DFT results

| compound | case | method | remark | result |
|---|---|---|---|---|
| freestanding Hf0.5Zr0.5O2 membrane with (111) faces and 5 cation layers, derived from the polar oIII polymorph (Pca2_1) | polar c axis, alternating Hf/Zr planes, Cl⁻ and H⁺ added to the positive and negative faces respectively, 1 of each per 45 Å² surface cell | r2SCAN+rVV10 | not checked against measurements | average bond length d_avg of Cl coordinated to 2 metal atoms at the surface with positive polarization charge 2.70 angstrom; mean QTAIM charge of Cl with 2 nearest-neighbour cations at the polarisation's positive face -0.70 e; average bond length d_avg of O coordinated to 2 metal atoms at the surface with positive polarization charge 2.00 angstrom; mean QTAIM charge of O with 2 nearest-neighbour cations at the polarisation's positive face -1.25 e; average bond length d_avg of O coordinated to 3 metal atoms at the surface with positive polarization charge 2.17 angstrom; mean QTAIM charge of O with 3 nearest-neighbour cations at the polarisation's positive face -1.33 e |
| wurtzite GaN with Li on 4.17% of the cation sites and Ti on 8.33% of the cation sites | stress-free, one quasi-random Ga42Ti4Li2N48 cell, single domain | r2SCAN+rVV10 | - | frozen-ion piezoelectric constant e33 -0.94 C/m2; internal-strain contribution to the piezoelectric constant e33 1.77 C/m2; clamped-ion C33 436 GPa |